Simulation summary

formula; space group; case; method; remark; result
beta-Si3N4; P63/m; As substituting for Si (As_Si), M_tot = 1 μ_B at q = 0, M_tot = 0 μ_B at q = -1, metastable state at q = 0; DD-r2SCAN; "it has rearranged away from the named sites; one charge is never the lowest (negative U); such values missed their lab check"; "emission width at 0 K (electron capture at charge 0) 0.70 eV; emission width at 0 K (hole capture at charge -1) 0.67 eV"
BaRh2P2; I4/mmm; at the r2SCAN equilibrium geometry; LAK; -; "ballistic conductance per area (across the (001) plane) 0.413 ×10¹⁵ S/m²; ballistic conductance per area (across the (100) plane) 0.568 ×10¹⁵ S/m²; ballistic conductance per area (across the (110) plane) 0.609 ×10¹⁵ S/m²; ballistic conductance per area (across the (101) plane) 0.565 ×10¹⁵ S/m²; ballistic conductance per area (across the (111) plane) 0.605 ×10¹⁵ S/m²"
low-density amorphous InGaZnO4 (5.24 g/cm³); -; O atom (bonded to 1 In, 1 Ga and 1 Zn at 1.83 to 2.02 Å), no defects, quench #2; DFT (r2SCAN); "such values missed their lab check; a learned potential made the glass"; "quadrupole coupling C_Q of ¹⁷O 4.87 MHz; field-gradient asymmetry η 0.64"
Cu; Fm-3m; substitutional-interstitial Cl-N pair (Cl on the Cu site), 108-site supercell, pair distance 3.25 Å, no shared host neighbors, N coordinated to 6 Cu; DFT (r2SCAN); -; "change in the relaxation volume on pairing 0.1 Å³; largest displacement of a host atom 0.20 Å; Bader charge of Cl -0.61 e; shortest Cl-Cu distance 2.42 Å; displacement of Cl off the lattice site 0.27 Å; Bader charge of N -1.22 e"
solid Al(C2H6Te)Cl3 (C2H6Te has SMILES C[Te]C); -; molecular crystal, space group Pbcm, 4 formula units per primitive cell; rev-vdW-DF2; "this method missed its lab check on differences between like compounds; probably too high, as the crystal has no thermal expansion or disorder"; sublimation entropy at 298 K and 1 bar 214 J/(mol K)
gas-phase reaction LiEt → LiH + C2H4; -; -; transition-state theory on r2SCAN-D4//PBE0-D3(BJ); "not checked against measurements; the saddle lies below the separated products"; "log10 of the high-pressure rate constant in s⁻¹ (200 °C) 6.0; log10 of the high-pressure rate constant in s⁻¹ (300 °C) 7.2; log10 of the high-pressure rate constant in s⁻¹ (400 °C) 8.0"
wurtzite AlN with 8.33% Ca and 8.33% Ti on the cation sublattice; -; (0001) film, +1% biaxial strain, one Al40Ca4Ti4N48 SQS, single-domain; DFT (r2SCAN); not checked against measurements; "elastic constant C11 324 GPa; elastic constant C12 126 GPa; elastic constant C13 113 GPa; elastic constant C33 274 GPa; elastic constant C44 108 GPa"
tetragonal (P42/nmc) ZrO2 with Sr on 3.12% of the cation sites and compensating vacancies on 1.56% of the O sites; -; clamped to the polar phase's (111) plane at +3% biaxial strain, in its own lowest orientation, one quasi-random Zr31SrO63 cell; r2SCAN+rVV10; the tetragonal cell is distorted, and is tetragonal only on average; "mean Born effective charge of Sr 2.62 e; mean Born effective charge of Zr 5.31 e; mean Born effective charge of O -2.66 e"
reactant-side complex (gas-phase silylation, RhCl(CO)2 + SiHCl3 → Rh(SiCl3)(CO)2 + HCl); -; singlet state; ωB97M-V//ωB97X-D3(BJ); not checked against measurements; enthalpy at 298 K relative to the separated reactants -63.8 kJ/mol
NO overlayer on Rh(111); -; simulation cell of 1.01 nm² in the surface plane; optB88-vdW//rev-vdW-DF2; -; "mean adsorption energy per adsorbate (negative if bound) (1.0 per nm²) -2.60 eV; mean adsorption energy per adsorbate (negative if bound) (4.0 per nm²) -2.57 eV; mean adsorption energy per adsorbate (negative if bound) (6.0 per nm²) -2.55 eV; mean adsorption energy per adsorbate (negative if bound) (7.9 per nm²) -2.53 eV; mean adsorption energy per adsorbate (negative if bound) (9.9 per nm²) -2.39 eV; mean adsorption energy per adsorbate (negative if bound) (11.9 per nm²) -2.25 eV"
InAs; -; Mn interstitial defect (Mn_i), growth conditions chosen to minimise the dopant's formation energy, Mn chemical potential -0.33 eV referenced to the element; r2SCAN+rVV10 with HSE06 band edges; "a lower state may be missing; not checked against measurements"; "formation energy with Fermi level at valence band top (charge +2) -0.06 eV; formation energy with Fermi level in mid gap 0.37 eV"
layer of adsorbed CH on Si-terminated hexagonal MoSi2(10-11); -; simulation cell of 1.07 nm² in the surface plane; rev-vdW-DF2; "not checked against measurements; at best metastable in rev-vdW-DF2; lies above a mixture of thinner and denser layers in rev-vdW-DF2"; mean formation energy per adsorbate (11.2 per nm², against CH4(g) and H2(g)) 1.42 eV
isolated slab with 8 metal-atom layers built from bulk P21/c ZrO2 in the (-101) orientation; -; 35 Å² surface cell, 1 H2O added to each of the top and bottom faces; r2SCAN+rVV10; not checked against measurements; energy relative to the bulk monoclinic (P21/c) phase and free H2O at 0 K 239.9 meV per cation
reaction Ru(tmm)(CO)3* → Ru(CH2C(CH)CH2)(CO)3* + H* on Ru(0001) precovered with 10.1 O per nm²; -; 1.59 nm² cell, tmm: trimethylenemethane; RPBE//rev-vdW-DF2; -; "energy of the transition state relative to the gas-phase reactant 2.27 eV; energy of the transition state less that on the clean surface, both relative to the gas 2.75 eV"
third transition state in the aqueous cleavage of the Si-N bond of Si(NHSiH3)(OH)2-NHSiH3 (a cluster model of silicon nitride) by acid hydrolysis with H3O⁺; -; "3 further explicit waters, etchant at 1 mol/L, associative path; at this point: H transfer"; B3LYP-D4/C-PCM; -; "Si-N distance (bond to the leaving group) 1.802 Å; magnitude of the imaginary frequency 923 cm-1"
H_i in a-In2O3; -; number of atoms: 180, sample index: 6, Fermi level: CBM, reference: ½H2; HISS; "a learned potential made the glass; the activation energy is too high, to judge by measurements; the highest saddle's energy is only estimated"; lowest formation energy plus long-range migration barrier (charge +1) 0.16 eV
gaseous NF2Cl; -; name: chlorodifluoroamine; ωB97X-D3(BJ); -; "Hirshfeld charge on the N atom 0.08 e; Hirshfeld charge on each F atom -0.05 e; Hirshfeld charge on the Cl atom 0.03 e"
elementary step CH2NCH2* → CH2NCH* + H* on β-Mo2N(001) (Mo/N termination); -; -; RPBE//rev-vdW-DF2; the program warned about an electronic state; activation barrier from the adsorbed reactant 0.47 eV
zinc-blende SiGe; F-43m; Co on Si's site, an ordered alloy, in its lowest form at each charge; hybrid DFT (HSE06); not checked against measurements; "change in formation energy at a hydrostatic volume change of -1.5% (charge 0) -3 meV; change in formation energy at a hydrostatic volume change of +1.5% (charge 0) -1 meV; change in formation energy at -2% biaxial strain in the (001) plane in the most favourable orientation (charge 0) -229 meV; change in formation energy at +2% biaxial strain in the (001) plane in the most favourable orientation (charge 0) -106 meV; change in formation energy at -1% strain under uniaxial stress along [110] in the most favourable orientation (charge 0) -47 meV"
a-GaZnO (Ga:Zn = 1:5); -; Ga atom (bonded to 4 O at 1.82 to 1.91 Å), no defects, quench #2; HSE06 on r2SCAN geometries; "such values missed their lab check; a learned potential made the glass"; quadrupole coupling C_Q of ⁷¹Ga 14.2 MHz
aqueous cleavage of the Ge-Ge bond of Ge(GeH3)(OH)2-GeH3 (a cluster model of germanium) by HF with HCl; -; 3 additional explicit water molecules, 1 M preassociated etchant, associative pathway; r2SCAN-D4/SMD//B3LYP-D4; "this method missed its lab check; the change with temperature is unreliable; ωB97M-V's barriers for Ge and SiGe are far above those from measured etch rates"; log10 of the Eyring rate per bond in s⁻¹ (80 °C, 1 mol/L of preassociated etchant) -8.6
monoclinic HfO2; P21/c; Mg on Hf's site next to a vacancy of O, charge -2, on the O site with 4 Hf at 2.14 to 2.25 Å, atom: Hf with 6 O at 2.07 to 2.22 Å, 2.1 Å from the defect; r2SCAN ΔSCF; "such values missed their lab check, which had only other elements; the frozen core may make Hf's shifts 10 to 20% too large"; "core-level Hf 4f binding-energy shift (relative to the perfect crystal) -1.19 eV; initial-state part of the Hf 4f shift (relative to the perfect crystal) -0.75 eV; final-state (screening) part of the Hf 4f shift (relative to the perfect crystal) -0.44 eV"
a-In–Ga–Zn–O with cation ratio In:Ga:Zn = 2:2:1; -; In atom (bonded to 6 O at 2.11 to 2.28 Å), no defects, quench #3; r2SCAN with semicore states; "such values missed their lab check, which had only other elements; a learned potential made the glass"; quadrupole coupling C_Q of ¹¹⁵In 122 MHz
Pb2ZrTiO6; R3m; Ga substituting for Ti (Ga_Ti); hybrid DFT (HSE06); this charge state isn't settled; "distance from the Ga atom to its nearest neighbour, O (charge +3) 1.89 Å; displacement of the Ga atom from the lattice site (charge +3) 0.33 Å; distance from the Ga atom to its nearest neighbour, O (charge -1) 1.96 Å; displacement of the Ga atom from the lattice site (charge -1) 0.05 Å"